[r²SCAN+U] BaLaMn2O6 in #225: bulk modulus = 177 GPa
[r2SCAN meta-GGA] Pd6Au2B in #164: bulk modulus = 169 GPa
[r2SCAN meta-GGA] OsSbAs in #31: bulk modulus = 157 GPa
[r2SCAN meta-GGA] NaBiTi2O6 in Fm-3m: bulk modulus = 198 GPa
[r2SCAN meta-GGA] FeNiAs2 in #26, non-spin-polarized: bulk modulus = 157 GPa
[r²SCAN+rVV10] ScCr2O3Cl3 in Pmmn: bulk modulus = 44 GPa
[r2SCAN meta-GGA] GdTi2B6 in #191: bulk modulus = 219 GPa
[r²SCAN+rVV10] TiNF in P4/nmm: bulk modulus = 77 GPa
[DFT (PBE)] EuP2N4 in #40: bulk modulus = 136 GPa
[r²SCAN+rVV10] NiPtZn2 in #57, non-spin-polarized: bulk modulus = 184 GPa
[r2SCAN meta-GGA] Rh2CrSn in #225: bulk modulus = 189 GPa
[r2SCAN meta-GGA] Na2BiAuO4 in #2: bulk modulus = 41 GPa